We ran HSE06 on r2SCAN geometries on an O atom (bonded to 2 In and 2 Zn at 1.89 to 2.21 Å) in InGaZnO4 in the amorphous phase (defect-free, quenched sample 3) (remark: such values missed their lab check; a learned potential made the glass) and found that its ¹⁷O QCC (C_Q) is 2.72 MHz.